DFT results

Calculations on the (210) surface of VNiSi (Pnma) with DFT (r2SCAN) yield a surface energy of 2.23 J/m2.

With DFT (r2SCAN), we obtain for the (011) surface of Nb4Al (Fmmm) a surface energy of 2.16 J/m2.

Calculations on the (110) surface of Ir3BeGa2 (P4mm) with DFT (r2SCAN) yield a surface energy of 1.87 J/m2.

With DFT (r2SCAN), we obtain for the (001) surface of KBa24Sb6I29 (C2/m) a surface energy of 0.07 J/m2.

With DFT (r2SCAN), we obtain for the (10-11) surface of TaMnGe (P-62m) a surface energy of 2.20 J/m2.

Calculations on the (001) surface of ZnGeO3 (zinc metagermanate) (C2/c) with DFT (r2SCAN) yield a surface energy of 0.55 J/m2.

Calculations on the (11-1) surface of NaCaSiTe3 (C2/m) with DFT (r2SCAN) yield a surface energy of 0.36 J/m2.

With DFT (r2SCAN), we obtain for the (130) surface of Cu2S (Cmcm) a surface energy of 0.37 J/m2.

With r2SCAN+rVV10, we obtain for the (10-11) surface of CsCuPd3Se4 (P3m1) (remark: may be polar) a surface energy of 0.54 J/m2.

Calculations on the (2-1-16) surface of NiAl2SiO6 (R3) with r2SCAN+U yield a surface energy of 1.78 J/m2.

Calculations on the (001) surface of Ac2Th (I4/mmm) with r2SCAN+rVV10 yield a surface energy of 0.67 J/m2.

With DFT (r2SCAN), we obtain for the (011) surface of RbTaWO6 (Pnma) (another cut of the same face) (remark: perhaps lowered by a distortion) a surface energy of 0.49 J/m2.

Calculations on the (01-12) surface of Sc4Zr3WN8 (R-3m) with DFT (r2SCAN) yield a surface energy of 1.47 J/m2.

Calculations on the (310) surface of Zn2Be3Si5N10 (I-4) with DFT (r2SCAN) yield a surface energy of 2.45 J/m2.

Calculations on the (213) surface of CuB2O4 (copper(II) metaborate) (I-4) with r2SCAN+U (remark: may be polar) yield a surface energy of 0.96 J/m2.

Calculations on the (0001) surface of Zr5Sb3O (P6_3/mcm) with DFT (r2SCAN) yield a surface energy of 1.17 J/m2.